DFT results

a-InGaZnO$_{4}$ (low density, 5.53 g/cc), O atom (bonded to 2 In and 1 Ga; 3.26 Å from the defect) at interstitial H (charge -1; as a hydroxyl; nearest metals In at 2.6 Å, In at 2.7 Å, In at 2.9 Å, Ga at 3.1 Å and In at 3.3 Å) by r2SCAN (remark: not checked against measurements; a learned potential made the glass; metals trap two of the electrons, and in HSE06 such forms are almost never as stable as charge +1; without the cell's charged background, about 0.2 eV higher per unit of positive charge; with the core hole its sign may differ) → initial-state contribution to the O 1s binding energy shift from the average over O atoms in the defect-free film -0.43 eV, initial-state O 1s core-level binding energy shift relative to the same atom in the defect-free structure -0.35 eV